Simulation summary

Calculations on zinc incorporated on the gallium sublattice in AlGaAs₂ (P-3m1, no. 164) (1 in 9) with DFT-r2SCAN yield a substitution energy E_sub of 0.14 eV.
With DFT-r2SCAN, we obtain for lead incorporated on the magnesium sublattice in RhZrMg (P4/nmm, no. 129) (1 in 18) a substitution energy E_sub of 0.37 eV.
With DFT-PBEsol, we obtain for P substituting for O (5-fold site) in MgV2O6 (C2/m) (1 in 36) a substitution energy E_sub of 5.28 eV.
Calculations on I substituting for Te (site 2 of 2) in Nb2Te (C2/m) (1 in 12) with DFT-PBEsol yield a substitution energy E_sub of 0.82 eV.
With r2SCAN+SOC, we obtain for arsenic incorporated on the phosphorus sublattice (5-fold site) in CuIr₄La₂P₃ (P-4m2, no. 115) (1 in 9) (remark: doubtful: it includes the strain energy of another functional's geometry) a substitution energy E_sub of 0.57 eV.
With DFT-PBEsol, we obtain for gallium incorporated on the zinc sublattice (site 2 of 3) in Zn₃Hg₂CdS₆ (P3m1, no. 156) (1 in 9) (remark: doubtful) a substitution energy E_sub of 1.02 eV.
Calculations on Si substituting for C in Y6In2C (Fm-3m) (1 in 4) with DFT (LDA) (remark: doubtful: it includes the strain energy of another functional's geometry) yield a substitution energy E_sub of 1.71 eV.
Calculations on sulfur incorporated on the nitrogen sublattice in K₃N (P6₃/mcm, no. 193) (1 in 6) with DFT-PBEsol yield a substitution energy E_sub of -4.40 eV.
With DFT-r2SCAN, we obtain for titanium incorporated on the silicon sublattice (4-fold site) in benitoite-type BaSi₄O₉ (1 in 8) a substitution energy E_sub of -0.25 eV.
With DFT-HSE06, we obtain for Pd substituting for Ge in Y5Ge3 (P63/mcm) (1 in 12) a substitution energy E_sub of 0.97 eV.
Calculations on palladium incorporated on the platinum sublattice in Al₃CuNi₃Pt (P4mm, no. 99) (1 in 4) with DFT-HSE06 yield a substitution energy E_sub of 0.10 eV.
With r2SCAN+D3(BJ), we obtain for N substituting for Se (next to 2 Ti and 1 Zr) in ZrTiSe4 (P2/m) (1 in 16) a substitution energy E_sub of 0.76 eV.
Calculations on Ta substituting for Sn in CaSnO3 (Pnma) (1 in 8) with DFT (LDA) (remark: doubtful: it includes the strain energy of another functional's geometry) yield a substitution energy E_sub of -4.09 eV.
Calculations on gallium incorporated on the silicon sublattice in cubic BaSi₂ (1 in 16) with DFT-PBEsol (remark: doubtful) yield a substitution energy E_sub of -0.16 eV.
With DFT-PBEsol, we obtain for rhenium incorporated on the niobium sublattice in NbLiO₃ (Pm, no. 6) (1 in 6) (remark: doubtful: two programs disagree under PBEsol) a substitution energy E_sub of 4.78 eV.
With SevenNet-l3i5 (machine-learned potential), we obtain for arsenic incorporated on the copper sublattice in rhombohedral CuLaO₃ (1 in 8) a substitution energy E_sub of -3.17 eV.